DFT results

| Compound | System | Theory | Remark | Result |
|---|---|---|---|---|
| gas-phase reaction CH2CHCHCHCCH → CH2CHCCCCH + H2 | - | r2SCAN-D4//PBE0-D3(BJ) | not checked against measurements | reaction enthalpy at 298 K 171.0 kJ/mol |
| gas-phase reaction Pt(MeCp)(CH3)3 → Pt(MeCp)(CH3) + C2H6 | - | PBE0-D3(BJ) | not checked against measurements; a ground state's spin is unsure | reaction enthalpy at 298 K 89.8 kJ/mol; reaction entropy at 298 K and 1 bar 157 J/(mol K) |
| gas-phase reaction AlH2Br → AlH2 + Br | - | r2SCAN+rVV10//PBE0-D3(BJ) | not checked against measurements | reaction enthalpy at 298 K 427.6 kJ/mol |
| protolysis reaction TiBr<sub>4</sub>(g) + (CH<sub>3</sub>)<sub>3</sub>CNH<sub>2</sub>(g) → Ti((CH<sub>3</sub>)<sub>3</sub>CNH)Br<sub>3</sub>(g) + HBr(g) | - | r2SCAN-D4//ωB97X-D3(BJ) | the same calculation in ωB97M-V missed its lab check on transition metals' reaction enthalpies | reaction enthalpy at 298 K 41.8 kJ/mol |
| the gas-phase reaction Al(CH3CH(CH2)CH3)2Br → AlH(CH3CH(CH2)CH3)Br + CH3C(CH2)CH3 | - | r2SCAN+rVV10//PBE0-D3(BJ) | the same calculation in ωB97M-V missed its lab check | reaction enthalpy at 298 K 113.3 kJ/mol |
| addition MoOCl<sub>3</sub>(g) + H<sub>2</sub>O(g) → Mo(OH)<sub>2</sub>Cl<sub>3</sub>(g) | - | PBE0-D3(BJ)//ωB97X-D3(BJ) | not checked against measurements | reaction enthalpy at 298 K -1.4 kJ/mol |
| silylation channel of the gas-phase NbF<sub>5</sub> + SiH<sub>4</sub> reaction leading to Nb(SiH<sub>3</sub>)F<sub>4</sub> + HF | - | ωB97M-V//ωB97X-D3(BJ) | not checked against measurements | reaction enthalpy at 298 K 158.1 kJ/mol; Gibbs energy of reaction at 100 °C and 1 bar 149.0 kJ/mol; Gibbs energy of reaction at 200 °C and 1 bar 146.5 kJ/mol; Gibbs energy of reaction at 300 °C and 1 bar 143.8 kJ/mol; Gibbs energy of reaction at 400 °C and 1 bar 141.1 kJ/mol |
| gas-phase oxidative addition Rh(C2H4)Cp + NH3 → RhH(C2H4)(NH2)Cp | - | r2SCAN-D4//ωB97X-D3(BJ) | the same calculation in ωB97M-V missed its lab check on transition metals' reaction enthalpies | reaction enthalpy at 298 K -32.0 kJ/mol |
| gas-phase reaction Al(CH3CH(CH3)O)(CH3)2 + HOSiH2OSiH2OH → Al(OSiH2OSiH2OH)(CH3CH(CH3)O)(CH3) + CH4 | second reactant: a molecular model of a pair of neighbouring silanols; surface modeled: silica | r2SCAN-D4//ωB97X-D3(BJ) | not checked against measurements; the new group bends back onto the metal, which a surface may not allow | reaction enthalpy at 298 K -238.1 kJ/mol |
| gas-phase reaction SnMe4 + H2O → SnMe3(OH) + CH4 | - | CCSD(T)//PBE0-D3(BJ) | not checked against measurements | reaction enthalpy at 298 K -49.8 kJ/mol |
| the gas-phase insertion NbCl5 + SiH2 → Nb(SiH2Cl)Cl4 | - | CCSD(T)//ωB97X-D3(BJ) | the same calculation in ωB97M-V missed its lab check on transition metals' reaction enthalpies | reaction enthalpy at 298 K -222.6 kJ/mol |
| gas-phase ligand exchange between MoF<sub>5</sub> and Al(CH<sub>3</sub>)<sub>3</sub> to form Mo(CH<sub>3</sub>)F<sub>4</sub> and Al(CH<sub>3</sub>)<sub>2</sub>F | - | ωB97M-V//ωB97X-D3(BJ) | not checked against measurements | reaction enthalpy at 298 K -121.9 kJ/mol; Gibbs energy of reaction at 100 °C and 1 bar -125.4 kJ/mol; Gibbs energy of reaction at 200 °C and 1 bar -126.8 kJ/mol; Gibbs energy of reaction at 300 °C and 1 bar -128.3 kJ/mol; Gibbs energy of reaction at 400 °C and 1 bar -129.8 kJ/mol |
| gas-phase reaction Ti(CH3)2Cp2 → Ti(CH2)Cp2 + CH4 | - | optB88-vdW//PBE0-D3(BJ) | not checked against measurements | reaction enthalpy at 298 K 85.1 kJ/mol |
| gas-phase reaction cyclo[C(CHCH3)CHCHCHCH] → cyclo[C(CCH2)CHCHCHCH] + H2 | - | CCSD(T)//PBE0-D3(BJ) | not checked against measurements | reaction enthalpy at 298 K 173.8 kJ/mol |
| gas-phase reaction SiH2I2 + HF → SiHFI2 + H2 | - | PBE0-D3(BJ) | - | reaction enthalpy at 298 K -107.6 kJ/mol; reaction entropy at 298 K and 1 bar -18 J/(mol K) |
| gas-phase reaction Al(hfac)(CH3)2 → Al(hfac)(CH3) + CH3 | hfac: hexafluoroacetylacetonate | PBE0-D3(BJ) | not checked against measurements | reaction enthalpy at 298 K 247.6 kJ/mol; reaction entropy at 298 K and 1 bar 154 J/(mol K) |